Relaxed structures from a DFT study of Gd on Cd's site in Mg3CdTe4 (P-43m)

They can include metastable forms and reference structures, such as a clean host or a free molecule. Learned potentials proposed many of the starting structures, and made any amorphous part.

A periodic cell (Cd5GdMg18Te24, charge -3), relaxed in HSE06 with forces of up to 0.17 eV/Å left:
48
Lattice="6.4584 -6.4584 6.4584 6.4584 -6.4584 -6.4584 6.4584 12.9167 0" pbc="T T T"
Te 11.405 4.776 -4.902
Te 8.136 1.713 -4.773
Te 8.467 -4.748 -4.426
Mg 5.985 -3.572 -3.745
Mg 10.027 6.767 -3.534
Mg 9.687 -0.093 -3.287
Mg 13.009 3.251 -3.185
Mg 6.54 3.357 -3.197
Mg 9.875 -6.676 -3.042
Te 7.977 -1.695 -1.821
Te 8.257 5.016 -1.781
Te 14.489 -1.675 -1.662
Te 11.268 1.618 -1.707
Te 11.353 -4.789 -1.587
Te 5.039 1.749 -1.551
Te 4.845 -4.812 -1.486
Te 14.724 4.599 -1.485
Te 8.061 11.205 -1.452
Mg 2.722 2.837 -0.445
Mg 9.62 -3.147 -0.159
Cd 6.593 -6.551 -0.115
Mg 9.675 3.282 -0.126
Cd 6.424 6.335 -0.055
Gd 12.956 -12.303 0.018
Mg 16.155 -3.221 -0.014
Cd 6.508 -0.132 -0.008
Cd 12.846 -0.012 -0.023
Mg 3.331 -3.195 0.173
Cd 12.76 -6.399 0.277
Mg 10.318 -10.077 0.563
Te 8.107 -4.773 1.468
Te 8.101 1.702 1.548
Te 4.7 4.729 1.468
Te 11.213 -1.633 1.636
Te 14.437 1.638 1.608
Te 11.322 4.777 1.572
Te 8.006 8.057 1.565
Te 5.057 -1.748 1.796
Te 11.001 -7.714 1.966
Mg 6.364 3.245 3.113
Mg 9.565 6.334 3.052
Mg 9.659 0.108 3.198
Mg 12.953 3.263 3.273
Mg 6.915 -3.589 3.693
Mg 9.207 -5.906 3.786
Te 10.953 8.182 4.489
Te 11.294 1.655 4.812
Te 8.024 -1.307 4.909

A periodic cell (Cd5GdMg18Te24, charge -2, net moment 1 μB), relaxed in HSE06:
48
Lattice="6.4584 -6.4584 6.4584 6.4584 -6.4584 -6.4584 6.4584 12.9167 0" pbc="T T T"
Gd 6.793 -6.782 -6.121
Te 11.32 -1.624 -4.757
Te 8.033 1.549 -4.82
Te 8.112 -4.495 -4.635
Te 10.969 4.791 -4.645
Mg 9.26 -6.89 -3.726
Mg 13.372 3.674 -3.726
Mg 12.88 -3.325 -3.184
Mg 9.762 0.079 -3.182
Mg 6.339 -3.131 -3.033
Mg 9.637 6.597 -3.05
Te 11.143 -4.976 -1.807
Te 11.444 1.784 -1.802
Te 14.529 -1.731 -1.606
Te 8.155 -1.56 -1.604
Te 4.837 1.623 -1.588
Te 8.056 4.792 -1.613
Te 8.091 -8.075 -1.451
Te 17.852 1.52 -1.495
Te 4.652 -4.627 -1.429
Cd 12.846 -6.423 -0.135
Mg 9.755 -3.283 -0.096
Cd 12.855 0.038 -0.134
Mg 9.784 3.2 -0.095
Cd 6.377 -6.334 -0.026
Mg 16.179 3.178 0.029
Mg 16.089 -3.297 0.054
Cd 6.543 0.03 0.067
Mg 3.283 3.28 0.053
Cd 6.493 6.437 0.059
Mg 2.692 -2.646 0.561
Te 11.34 -8.088 1.594
Te 8.143 -4.786 1.611
Te 11.305 -1.648 1.583
Te 14.53 1.552 1.591
Te 11.279 4.817 1.604
Te 5.087 -1.682 1.719
Te 8.189 1.691 1.65
Te 8.202 7.871 1.721
Mg 9.766 -6.424 3.124
Mg 12.894 3.165 3.111
Mg 12.912 -3.242 3.213
Mg 9.746 -0.008 3.216
Mg 6.545 -3.323 3.353
Mg 9.777 6.356 3.365
Te 8.185 -8.177 4.522
Te 8.176 -1.619 4.844
Te 11.319 1.633 4.867

A periodic cell (Cd5GdMg18Te24, charge +1), relaxed in DD-RSH-CAM:
48
Lattice="6.4584 -6.4584 6.4584 6.4584 -6.4584 -6.4584 6.4584 12.9167 0" pbc="T T T"
Gd 6.457 -6.452 -6.452
Te 11.29 -1.622 -4.799
Te 8.083 1.624 -4.796
Te 11.202 4.74 -4.755
Te 8.172 -4.739 -4.747
Mg 9.745 -6.469 -3.175
Mg 6.442 -3.165 -3.174
Mg 9.688 0.001 -3.223
Mg 12.93 3.171 -3.177
Mg 9.631 6.469 -3.18
Te 8.08 -8.08 -1.654
Te 11.294 8.079 -1.655
Te 11.292 -4.803 -1.617
Te 8.113 -1.625 -1.615
Te 14.552 -1.635 -1.638
Te 4.815 1.634 -1.639
Te 11.263 1.627 -1.616
Te 8.082 4.803 -1.623
Cd 6.458 -6.458 0.011
Cd 12.93 -6.45 -0.006
Mg 3.281 -3.275 0.013
Mg 16.081 -3.288 -0.028
Mg 9.692 -3.224 0.014
Cd 6.477 0.026 -0.002
Cd 12.896 -0.023 0.001
Mg 9.68 3.225 0.01
Mg 3.29 3.287 -0.026
Mg 16.092 3.275 0.017
Cd 6.447 6.449 -0.009
Te 11.292 -8.107 1.616
Te 8.091 -4.818 1.639
Te 4.811 -1.614 1.615
Te 14.559 1.618 1.619
Te 11.277 4.821 1.637
Te 8.079 8.111 1.613
Te 11.273 -1.643 1.653
Te 8.098 1.646 1.653
Mg 9.733 -6.432 3.177
Mg 6.487 -3.167 3.176
Mg 12.907 -3.229 3.232
Mg 9.683 -0.001 3.223
Mg 6.461 3.229 3.231
Mg 12.877 3.169 3.177
Mg 9.629 6.429 3.174
Te 4.748 -4.749 4.735
Te 14.615 4.749 4.74
Te 8.1 -1.637 4.821
Te 11.27 1.632 4.821

A periodic cell (Cd5GdMg18Te24, net moment 1 μB), relaxed in DD-RSH-CAM:
48
Lattice="6.4584 -6.4584 6.4584 6.4584 -6.4584 -6.4584 6.4584 12.9167 0" pbc="T T T"
Te 11.3 -1.611 -4.788
Te 8.054 1.6 -4.815
Te 8.162 -4.589 -4.689
Te 11.059 4.75 -4.689
Mg 9.618 -6.533 -3.303
Mg 13.016 3.317 -3.3
Mg 12.907 -3.256 -3.225
Mg 9.714 0.044 -3.216
Mg 6.378 -3.135 -3.098
Mg 9.62 6.557 -3.106
Te 11.247 -4.86 -1.679
Te 11.334 1.692 -1.676
Te 11.365 -11.358 -1.552
Te 8.093 -8.071 -1.574
Te 14.547 -1.663 -1.648
Te 8.127 -1.581 -1.614
Te 4.827 1.634 -1.62
Te 8.064 4.816 -1.62
Te 4.729 -4.71 -1.518
Cd 12.911 -6.457 -0.058
Cd 12.895 -0.012 -0.054
Cd 6.427 -6.395 0
Mg 16.066 -3.292 -0.014
Mg 9.713 -3.225 -0.032
Cd 6.51 0.033 0.032
Mg 9.714 3.239 -0.033
Mg 16.157 3.209 -0.003
Mg 3.291 3.311 -0.016
Cd 6.469 6.455 0.028
Mg 3.054 -3.021 0.164
Gd 0.279 -0.274 0.264
Te 11.312 -8.103 1.593
Te 8.105 -4.777 1.616
Te 11.29 -1.636 1.62
Te 14.551 1.594 1.591
Te 8.141 1.673 1.645
Te 11.264 4.844 1.614
Te 4.906 -1.62 1.675
Te 8.119 8.043 1.679
Mg 9.765 -6.394 3.11
Mg 12.864 3.165 3.107
Mg 12.91 -3.225 3.222
Mg 9.713 0.008 3.214
Mg 6.477 -3.255 3.27
Mg 9.722 6.442 3.275
Te 8.179 -8.167 4.541
Te 8.127 -1.624 4.803
Te 11.296 1.642 4.836

A periodic cell (Cd5GdMg18Te24, charge -1), relaxed in DD-RSH-CAM with forces of up to 0.16 eV/Å left:
48
Lattice="6.4584 -6.4584 6.4584 6.4584 -6.4584 -6.4584 6.4584 12.9167 0" pbc="T T T"
Gd 6.732 -6.733 -6.134
Te 11.307 -1.63 -4.767
Te 8.032 1.563 -4.824
Te 8.127 -4.537 -4.691
Te 11 4.77 -4.696
Mg 9.298 -6.869 -3.589
Mg 13.362 3.647 -3.607
Mg 12.872 -3.326 -3.201
Mg 9.76 0.083 -3.197
Mg 9.648 6.585 -3.052
Mg 6.359 -3.15 -3.033
Te 11.139 -4.969 -1.8
Te 11.431 1.799 -1.808
Te 14.514 -1.711 -1.629
Te 8.167 -1.578 -1.625
Te 4.838 1.635 -1.618
Te 8.071 4.79 -1.632
Te 11.364 -11.363 -1.532
Te 8.082 -8.067 -1.397
Te 4.647 -4.622 -1.443
Cd 12.847 -6.427 -0.122
Mg 9.758 -3.275 -0.088
Cd 12.855 0.053 -0.134
Mg 9.777 3.206 -0.091
Cd 6.353 -6.31 0.018
Mg 16.052 -3.314 0.004
Cd 6.555 0.043 0.022
Mg 3.301 3.305 0.004
Cd 6.47 6.417 0.024
Mg 16.177 3.183 0.059
Mg 2.761 -2.726 0.537
Te 11.349 -8.108 1.615
Te 8.14 -4.77 1.622
Te 11.3 -1.634 1.573
Te 14.547 1.551 1.609
Te 8.177 1.695 1.633
Te 11.268 4.819 1.621
Te 5.046 -1.637 1.698
Te 8.153 7.902 1.705
Mg 9.774 -6.415 3.11
Mg 12.885 3.158 3.108
Mg 12.909 -3.222 3.193
Mg 9.731 -0.001 3.191
Mg 6.533 -3.283 3.318
Mg 9.745 6.369 3.332
Te 8.17 -8.155 4.547
Te 8.16 -1.608 4.825
Te 11.304 1.633 4.843

A periodic cell (Cd5GdMg18Te24, charge -2, net moment 1 μB), relaxed in DD-RSH-CAM:
48
Lattice="6.4584 -6.4584 6.4584 6.4584 -6.4584 -6.4584 6.4584 12.9167 0" pbc="T T T"
Gd 6.787 -6.776 -6.127
Te 11.317 -1.627 -4.757
Te 8.036 1.554 -4.818
Te 8.112 -4.495 -4.633
Te 10.968 4.789 -4.644
Mg 9.263 -6.888 -3.726
Mg 13.37 3.673 -3.725
Mg 12.881 -3.323 -3.187
Mg 9.76 0.077 -3.185
Mg 9.635 6.594 -3.054
Mg 6.341 -3.13 -3.036
Te 11.148 -4.966 -1.803
Te 11.433 1.78 -1.798
Te 14.532 -1.735 -1.609
Te 8.158 -1.562 -1.606
Te 4.833 1.629 -1.592
Te 8.057 4.789 -1.615
Te 8.097 -8.08 -1.456
Te 17.846 1.526 -1.502
Te 4.653 -4.629 -1.441
Cd 12.849 -6.428 -0.132
Mg 9.752 -3.281 -0.094
Cd 12.859 0.036 -0.131
Mg 9.782 3.202 -0.093
Cd 6.38 -6.337 -0.024
Mg 16.179 3.178 0.03
Mg 16.091 -3.294 0.055
Cd 6.539 0.029 0.067
Mg 3.281 3.279 0.054
Cd 6.494 6.44 0.06
Mg 2.693 -2.647 0.56
Te 11.334 -8.091 1.598
Te 8.148 -4.783 1.615
Te 11.302 -1.652 1.587
Te 14.533 1.558 1.595
Te 11.276 4.812 1.609
Te 5.083 -1.688 1.725
Te 8.191 1.693 1.652
Te 8.207 7.876 1.727
Mg 9.765 -6.425 3.126
Mg 12.895 3.167 3.113
Mg 12.912 -3.241 3.213
Mg 9.745 -0.008 3.216
Mg 6.546 -3.323 3.352
Mg 9.776 6.355 3.364
Te 8.187 -8.178 4.521
Te 8.182 -1.623 4.84
Te 11.313 1.636 4.863

A periodic cell (Cd5GdMg18Te24, net moment 1 μB), relaxed in DD-RSH-CAM:
48
Lattice="6.4584 -6.4584 6.4584 6.4584 -6.4584 -6.4584 6.4584 12.9167 0" pbc="T T T"
Gd 6.464 -6.446 -6.455
Te 11.285 -1.619 -4.799
Te 8.088 1.622 -4.797
Te 8.196 -4.727 -4.71
Te 11.18 4.74 -4.72
Mg 9.734 -6.452 -3.184
Mg 6.463 -3.184 -3.19
Mg 12.913 -3.228 -3.221
Mg 9.687 0.001 -3.214
Mg 6.455 3.228 -3.222
Mg 12.902 3.191 -3.196
Mg 9.638 6.455 -3.189
Te 14.54 4.831 -1.651
Te 4.831 -4.832 -1.649
Te 11.304 -4.813 -1.603
Te 8.101 -1.614 -1.605
Te 14.566 -1.649 -1.645
Te 4.804 1.648 -1.645
Te 11.274 1.615 -1.606
Te 8.071 4.811 -1.608
Cd 6.457 -6.459 0.003
Cd 12.942 -6.471 -0.001
Mg 16.113 -3.262 0.004
Mg 3.254 -3.247 -0.011
Mg 9.686 -3.229 0.009
Cd 6.459 0.038 0
Cd 12.916 -0.037 0.001
Mg 9.687 3.229 0.007
Mg 16.116 3.247 -0.012
Mg 3.26 3.265 0.003
Cd 6.434 6.469 -0.005
Te 11.299 -8.118 1.607
Te 8.093 -4.817 1.64
Te 4.806 -1.607 1.61
Te 14.56 1.615 1.613
Te 11.274 4.822 1.64
Te 8.067 8.123 1.605
Te 11.273 -1.648 1.653
Te 8.098 1.653 1.654
Mg 9.73 -6.459 3.18
Mg 6.452 -3.184 3.188
Mg 9.684 0 3.226
Mg 12.909 3.187 3.188
Mg 9.635 6.463 3.181
Te 8.179 -8.175 4.701
Te 11.192 8.173 4.704
Te 8.107 -1.649 4.81
Te 11.263 1.647 4.812

A periodic cell (Cd5GdMg18Te24, charge -3), relaxed in DD-RSH-CAM with forces of up to 0.15 eV/Å left:
48
Lattice="6.4584 -6.4584 6.4584 6.4584 -6.4584 -6.4584 6.4584 12.9167 0" pbc="T T T"
Te 11.399 4.772 -4.896
Te 8.139 1.718 -4.773
Te 8.464 -4.75 -4.428
Mg 5.986 -3.572 -3.742
Mg 10.023 6.764 -3.532
Mg 9.688 -0.089 -3.289
Mg 13.008 3.248 -3.187
Mg 6.54 3.357 -3.2
Mg 9.873 -6.672 -3.044
Te 7.988 -1.692 -1.819
Te 8.258 5.007 -1.782
Te 14.493 -1.68 -1.666
Te 11.265 1.621 -1.709
Te 11.352 -4.786 -1.589
Te 5.035 1.756 -1.557
Te 4.839 -4.809 -1.49
Te 14.721 4.602 -1.495
Te 8.065 11.2 -1.456
Mg 2.724 2.837 -0.442
Mg 9.623 -3.149 -0.156
Cd 6.592 -6.548 -0.111
Mg 9.676 3.281 -0.126
Cd 6.423 6.339 -0.058
Gd 12.956 -12.317 0.02
Mg 16.156 -3.22 -0.014
Cd 6.504 -0.128 -0.008
Cd 12.85 -0.011 -0.023
Mg 3.329 -3.196 0.172
Cd 12.763 -6.4 0.275
Mg 10.314 -10.076 0.562
Te 8.112 -4.767 1.475
Te 8.104 1.706 1.55
Te 4.704 4.73 1.477
Te 11.211 -1.634 1.638
Te 14.44 1.642 1.616
Te 11.317 4.774 1.576
Te 8.011 8.059 1.569
Te 5.047 -1.749 1.796
Te 11 -7.722 1.967
Mg 6.366 3.243 3.114
Mg 9.567 6.336 3.055
Mg 9.659 0.109 3.196
Mg 12.952 3.264 3.273
Mg 6.912 -3.587 3.691
Mg 9.21 -5.911 3.784
Te 10.954 8.18 4.492
Te 11.289 1.66 4.807
Te 8.031 -1.312 4.902
